DFT results

Formula  Space group  Case  Functional  Result
RbPbBi  P6₃mc, no. 186  -  DFT-HSE06  density 6.461 g/cm³; mean nearest-neighbour distance 3.287 Å; a 4.689 Å; unit cell dimension c 13.54 Å; average nearest-neighbor distance at the 3-coordinate Bi site 3.079 Å
TaMoS2Te2  R3m  -  r2SCAN+D3(BJ)  density 7.366 g/cm³; mean nearest-neighbour distance 2.548 Å; a 3.429 Å; unit cell dimension c 39.60 Å; average nearest-neighbor distance at the 6-coordinate Ta site 2.615 Å
Ta₂MoSi₂C₅  P3m1, no. 156  P3m1 order with 0% unlike pairs  DFT-r2SCAN  density 7.734 g/cm³; mean nearest-neighbour distance 1.977 Å; a 3.209 Å; unit cell dimension c 27.64 Å
MgLa2TaO6  R-3  -  DFT-r2SCAN  density 7.579 g/cm³; mean nearest-neighbour distance 2.113 Å; a 5.760 Å; unit cell dimension c 13.25 Å; average nearest-neighbor distance at the 6-coordinate Ta site 2.030 Å